DFT results

With DD-PBE0 on HSE06 geometries, we obtain for Tc on Hf's site in baddeleyite-type HfO2 (charge -2, spin 1/2, about C1 symmetry, nucleus: O with 2 Hf at 1.98 to 2.08 Å and 1 Tc at 2.08 Å, 2.08 Å from the atom with the most spin) an isotropic ¹⁷O hyperfine coupling a of 2.26 MHz, an axial ¹⁷O hyperfine coupling b (A∥ = a + 2b) of -2.83 MHz, a quadrupole coupling eQVzz/h of ¹⁷O of -1.59 MHz and a net spin on the atom (in its Voronoi cell) of 0.024 electrons.

Calculations on the Ge(Al)-Ge(Al) complex in corundum (aluminum oxide) (charge -1, spin 1/2, about C1 symmetry, nucleus: O with 3 Al at 1.82 to 1.94 Å and 1 Ge at 2.04 Å, 2.04 Å from the atom with the most spin) with r2SCAN on HSE06 geometries (remark: this charge is never the stable one; in a test radical the isotropic part was over 25% off the all-electron value) yield an isotropic ¹⁷O hyperfine coupling a of -166 MHz and an axial ¹⁷O hyperfine coupling b (A∥ = a + 2b) of -26.1 MHz.